First-principles data

With DFT-r2SCAN, we obtain for a Bi substitutional on B (BiB) in tantalum diboride (space group No. 191) a Bader charge of Bi of -0.67 e, a magnetic moment of Bi of 0 μB, a relaxation volume of 27.4 Å³, a shortest Bi-B distance of 2.16 Å and a shortest Bi-Ta distance of 2.70 Å. With DD-RSH-CAM, we obtain for a W substitutional on Pb (WPb) in B1 lead sulphide a distance from the W atom to its nearest neighbour, S (charge +1) of 2.53 Å and a displacement of the W atom from the lattice site (charge +1) of 0.03 Å. Calculations on the etch step *AsH2 + *AsH → *As + AsH3(g) (AsH3 forming from AsH2 and a neighbouring AsH; once the site has reacted with 3 HBr) on uncovered GaAs (110) crystal face (periodic slab with a lateral area of 1.35 nm²) with r2SCAN+rVV10 (remark: the initial surface may have a lower form) yield a zero-point correction to the activation barrier of -0.07 eV. With RPBE ΔSCF on r2SCAN+rVV10 geometries, we obtain for an Al atom (in AlCl2; bonded to 2 Cl, and to 2 N of the surface) of the adsorbed product of the step N-H* + AlCl3 → N-AlCl2* + HCl on (111) surface of TiN with a full NH overlayer where the next nitrogen layer would lie (coverage 1.08 × 10¹⁴ cm⁻²) (remark: not checked against measurements; an idealized termination; the product may have lower forms) a core-level Al 2p3/2 binding-energy shift (relative to Al bonded to 3 Cl in gaseous AlCl3, after adding the adsorbate-free surface's work function) of -5.85 eV.